First-principles data

diamond cubic Si (Fd-3m, no. 227), Au–F defect pair (Au_Si–F_i), charge 0, spin 1, about Cs symmetry, nucleus: Si with 4 Si at 2.34 to 2.36 Å, 3.74 Å from the atom with the most spin by DD-PBE0 on HSE06 geometries (remark: the ground state is unsure; the isotropic part lacks core polarization) => ²⁹Si isotropic hyperfine coupling constant -16.8 MHz, axial spin-dipolar term b of the ²⁹Si A-tensor (A∥ = a_iso + 2b) -2.63 MHz